Computed values

formula & system & method & remark & energy of the polarization-reversed state with respect to the starting state, for a fixed dopant arrangement [meV per formula unit] & spontaneous polarization Ps (half the switched charge along c) [μC cm⁻²] \\
\hline
polar orthorhombic (Pca21) ZrO2 with Sr on 6.25% of the cation sites and W on 6.25% of the cation sites & stress-free, one quasi-random Zr28Sr2W2O64 cell, uniform polarization reversal through the tetragonal structure & DFT (PBEsol) & not checked against measurements & -11.4 & 51.4 \\